DFT results

r2SCAN+rVV10 predicts that a C atom (in C6H18HfN3; bonded to 3 H and N; 2.0 Å above the adsorbate-free surface's top heavy atom; one of 5 alike) of the adsorbed product of the step Hf(NMe2)4 → Hf(NMe2)3* + NMe2* on bare (010) face of beta-Ga2O3 (surface coverage 0.73 nm⁻²) (remark: the surface is metastable, as it has a lower form; the product may have lower forms) has a shortest C–H bond length of 1.09 Å, a longest C–H bond length of 1.10 Å and a bond distance R(C–N) of 1.48 Å. PBEsol on HSE06 geometries predicts that the vacancy–F complex (VO–FO) in hafnium silicate (I41/amd) (charge -2, spin 1/2, about Cs symmetry, nucleus: Si with 2 O at 1.75 Å and 1 Hf at 2.51 Å, 2.51 Å from the atom with the most spin) (remark: the isotropic part lacks core polarization) has an isotropic hyperfine interaction with the ²⁹Si nucleus of 52.6 MHz and an anisotropic ²⁹Si hyperfine constant b (A∥ = a + 2b) of -17.9 MHz. optB88-vdW//rev-vdW-DF2 predicts that MoOCl4 on Si-terminated tetragonal MoSi2(112) with 3.2 N(CH3)2 nm⁻² preadsorbed (slab area 1.24 × 10⁻¹⁴ cm² per cell) (remark: the same calculation in rev-vdW-DF2 missed its lab check on clean surfaces) has a chemisorption or physisorption energy (negative if bound) of -2.78 eV. B3LYP-D4/C-PCM gives the fifth transition state in the aqueous cleavage of the Si-N bond of Si(NH2)2(OH)-N(SiH3)2 (a cluster model of silicon nitride) by HF2⁻ with NH4⁺ (3 further explicit waters, etchant at 1 mol/L, its parts already together, associative path; at this point: H transfer) a Si(central)–N(leaving) bond length of 1.946 Å and an imaginary frequency magnitude of 1176 1/cm. HSE06 on r2SCAN geometries predicts that an O atom (bonded to 2 In and 2 Ga at 1.93 to 2.40 Å) in a-In-Ga-O (cation ratio In:Ga = 1:5) (pristine, quenched model 7) (remark: such values missed their lab check; a learned potential made the glass; the sign means little, as η is near 1) has a NQCC C_Q for ¹⁷O of 2.69 MHz. HSE06 ΔSCF on r2SCAN+rVV10 geometries predicts that a C atom (bonded to H, 2 C and Hf; one of 5 alike) of intact adsorbed HfCp(NMe2)3 on fluorinated m-HfO2(001) with 7.6 bridging F/nm² (surface coverage 0.95 nm⁻²) (remark: not checked against measurements; one of several forms of this termination; the surface is metastable, as it has a lower form) has a BE(C 1s) − BE(C 1s of C bonded to H, 2 C and Hf in gaseous HfCp(NMe2)3) of 0.16 eV. rev-vdW-DF2 gives the reaction Co(Me-amd)2(g) + 7/4 BH3(g) → Co(s) + 7/4 BH2N(C(CH3)(NCH3))(CH3)(g) + 1/4 N2(g) + CH4(g) (Me-amd: N,N'-dimethylacetamidinate) (remark: this method missed its lab check, putting depositions too far uphill) an electronic energy change of the reaction, ΔE of -4.81 eV, a reaction Gibbs energy at 200 °C with all gaseous species at partial pressures of 1 bar of -4.62 eV, a reaction Gibbs energy at 300 °C with all gaseous species at partial pressures of 1 bar of -4.61 eV and a reaction Gibbs energy at 400 °C with all gaseous species at partial pressures of 1 bar of -4.59 eV. PBEsol gives bcc W Σ5 (210)[001] symmetrical tilt grain boundary with Ru impurity (one segregated atom for every 0.90 nm² of boundary) (remark: only its sign in r2SCAN was checked against measurements) a solute-induced change in the work of separation per solute atom in the Rice-Wang model, solute staying where cleavage leaves it (negative = embrittling) of -0.23 eV. ωB97M-V/SMD//B3LYP-D4 predicts that the Ge–N hydrolysis step in wet etching of surface-oxidized germanium nitride by pure water (GeF3-NH2 cluster) (associative route in pure H₂O, 3 explicit waters in addition to the reactants) (remark: this method missed its lab check) has an electronic energy of the fourth transition state relative to the separated reactants (Ge-O forms) of -102.3 kJ/mol, a ΔE_elec of adduct IM4 relative to the isolated reactants of -143.1 kJ mol⁻¹, an electronic energy of the fifth transition state relative to the separated reactants (Ge-N breaks and H transfer) of -55.1 kJ/mol and an electronic energy of the product complex relative to the isolated reactants of -145.1 kJ mol⁻¹. harmonic transition-state theory on RPBE//rev-vdW-DF2 gives the reaction Ir(cod)(Cp)* → Ir(cyclo[CCHCHCHCH])(cod)* + H* on Ir(111) precovered with 7.4 O per nm² (1.61 nm² cell, cod: 1,5-cyclooctadiene) (remark: the barrier may be too high, as the path starts above the reactants' lowest state; any barrier to entering the layer is left out; may be too fast, as any rise to the separated fragments isn't counted) a log10 of the reactive uptake coefficient at 300 °C, excluding site blocking by the layer of -16.7. ωB97M-V//ωB97X-D3(BJ) predicts that the gas-phase DEA channel Cr(C6H6)(CO)2 + e⁻ → Cr(C6H6)(CO)⁻ + CO (remark: not checked against measurements; a ground state's spin is unsure; spin-contaminated) has a 0 K thermochemical limit for the reaction of 1.13 eV. r2SCAN predicts that Re diffusion via vacancies in Mo3Al (Pm-3n) (substitutional on the Mo site, paired with V_Mo) (remark: this method missed its lab check; an upper bound) has a Q at fixed vacancy concentration of 3.41 eV. r2SCAN gives an O atom (bonded to 2 In and 1 Zn; 3.02 Å from the defect) at interstitial H (charge -1; as H on metal; nearest metals Zn at 1.7 Å, In at 2.1 Å, In at 3.0 Å, Zn at 3.3 Å and In at 3.9 Å) in a-In-Zn-O (cation ratio In:Zn = 2:1) (remark: such values missed their lab check; a learned potential made the glass; usually not the lowest form at this charge) a NQCC C_Q for ¹⁷O of 5.15 MHz and an electric field gradient asymmetry parameter of 0.61. harmonic transition-state theory on optB88-vdW//rev-vdW-DF2 gives CH2OH* → CHOH* + H* on Hf/N-terminated HfN(100) (remark: the same calculation in rev-vdW-DF2 missed its lab check on barriers) a decadic logarithm of the forward rate coefficient in s⁻¹ at 200 °C of -2.3, a decadic logarithm of the forward rate coefficient in s⁻¹ at 300 °C of 0.4, a decadic logarithm of the forward rate coefficient in s⁻¹ at 400 °C of 2.2 and a lg(k_rev/s⁻¹) at 300 °C, site-normalised, unit coverages of 7.5. HSE06 predicts that the H–Hf complex (H(i)–Hf(Al)) in rhombohedral perovskite lanthanum aluminate (energetically preferred configuration in each charge state) (remark: rough, as the host's stress is far from linear; the supercell may bias an open shell's anisotropy; not checked against measurements) has a change in defect formation energy at -1.5% volumetric strain under hydrostatic deformation, charge state +1, Fermi level at the VBM of 380 meV, a change in defect formation energy at +1.5% volumetric strain under hydrostatic deformation, charge state +1, Fermi level at the VBM of -364 meV, a formation energy at +2% (001) biaxial strain relative to the unstrained crystal, charge state +1, Fermi level at the valence band maximum of -695 meV and a strain-induced shift in formation energy for the lowest-energy defect orientation, uniaxial stress along [100], -1% strain, q = +1, EF = E_VBM of 121 meV. r2SCAN on HSE06 geometries gives Cl on O's site next to N on O's site in monoclinic ZrO2 (P21/c) (charge +3, spin 1/2, on the O site with 3 Zr at a mean 2.09 Å and the O site with 3 Zr at a mean 2.09 Å, about C1 symmetry, nucleus: Zr with 6 O at 2.07 to 2.34 Å and 1 N at 2.26 Å, 2.26 Å from the atom with the most spin) a quadrupole interaction constant eQV_zz/h for zirconium-91 of 30.1 MHz and a Voronoi spin population of the atom of -0.005 electrons. r2SCAN on r2SCAN+rVV10 geometries gives an N atom (in C8H19N2Ta; bonded to C and Ta) of the adsorbed product of the step O-H* + O-Ta(NtBu)(NEt2)2* → (O)2Ta(NtBu)(NEt2)* + HNEt2 (earlier: Ta(NtBu)(NEt2)3 binds at O-H and loses NEt2 as HNEt2) on amorphous InGaZnO4 with 6.9 OH per nm² (coverage 0.86 per nm²) (remark: one small patch, and a learned potential made the glass; the surface is metastable, as it has a lower form; the product may have lower forms) a N Bader charge (ground state) of -1.27 e, a final-state Bader charge of N, including the core-hole charge of -1.13 e and an adsorbate's uptake of Bader electrons in response to core ionisation (overstates the charge transfer) of 0.25. harmonic transition-state theory on r2SCAN+rVV10//rev-vdW-DF2 gives the reaction cyclo[C(CHCH2)CCCHCH]* → cyclo[C(CHCH)CCCHCH]* + H* on Al-terminated NiAl(100) (remark: the same calculation in rev-vdW-DF2 missed its lab check on barriers) a decadic logarithm of the forward rate coefficient in s⁻¹ at 200 °C of 5.8, a decadic logarithm of the forward rate coefficient in s⁻¹ at 300 °C of 7.2, a decadic logarithm of the forward rate coefficient in s⁻¹ at 400 °C of 8.1 and a lg(k_rev/s⁻¹) at 300 °C, site-normalised, unit coverages of 4.6. DD-RSH-CAM predicts that a vanadium substitutional on Ti in tetragonal barium titanate (remark: the perfect host is probably unstable at 0 K) has a V–O nearest-neighbour bond length for charge +1 of 1.68 Å, a Δr(V) from the lattice site, q = +1 of 0.09 Å, a V–O nearest-neighbour bond length for charge 0 of 1.68 Å, a Δr(V) from the lattice site, q = 0 of 0.02 Å, a V–O nearest-neighbour bond length for charge -1 of 1.93 Å and a Δr(V) from the lattice site, q = -1 of 0.05 Å. LAK on r2SCAN geometries gives an In atom (bonded to 6 O; 2.09 Å from the defect) at an O vacancy (charge +2; the missing O was bonded to 3 In; nearest metals In at 1.9 Å, In at 2.1 Å, In at 3.0 Å, In at 3.6 Å and In at 3.7 Å) in amorphous In-Zn oxide (In:Zn = 5:1) (remark: such values missed their lab check, which had only other elements; a learned potential made the glass; includes a lasting rearrangement of the glass) a ¹¹⁵In NQCC (C_Q) of 174 MHz. r2SCAN+rVV10 predicts that a short-circuited Al(001)/PbTiO3(001)/Al(001) capacitor with a tetragonal P4mm film (16 cation planes thick, ending in TiO2 below and PbO above, fcc Al strained to fit the film, abrupt single-domain model, polarized toward the top interface) (remark: not checked against measurements; carriers spilled into the film in r2SCAN+rVV10, so barriers and fields reflect a pinned band edge, not the interface) has a zero-field polarization Pz of the local structure in the middle of the film of 98.4 μC/cm2 and a D at the film center of 99.4 μC/cm2. rev-vdW-DF2 gives the band of the symmetric C-H stretch of CH3 bonded to N (mixed with the C-H stretch of CH2 bonded to C and N; one mode per cell) at the reacting site before the step N-Hf(NH2)(NEtMe)2* + NH3 → N-Hf(NH2)2(NEtMe)* + HNEtMe (earlier: Hf(NEtMe)4 binds at N-H and loses NEtMe as HNEtMe, then NH3 replaces the grafted group's NEtMe with NH2, releasing HNEtMe) on NH2/NH-terminated β-Si3N4(0001) (6.0 NH2 nm⁻², 6.0 NH nm⁻²) (computational cell 1.5 nm² in area) (remark: such values missed their lab check in r2SCAN+rVV10) a harmonic vibrational frequency of 2839 1/cm. HSE06 gives N on O's site next to Ti on Mg's site in MgO (Fm-3m) (charge 0, spin 1/2, about C4v symmetry, nucleus: Mg with 5 O at 2.09 to 2.14 Å and 1 N at 2.12 Å, 2.91 Å from the atom with the most spin, mean of 4 alike) (remark: the isotropic part lacks core polarization) an isotropic hyperfine constant a(²⁵Mg) of 0.37 MHz and a b(²⁵Mg) = (A∥ − a)/2 of -0.18 MHz. r2SCAN+rVV10 gives a free-standing (011) film of 8 cation layers cut from polar orthorhombic (Pca21) Hf0.5Zr0.5O2 (polar axis c, Hf and Zr in alternate planes, with 3 × (O replaced by NH) on each face per 37 Å² cell) (remark: not checked against measurements; it may have no barrier to the lower form; sensitive to the arrangement of H; only metastable) a vacuum level difference between the polar faces (positive minus negative) of -0.63 eV.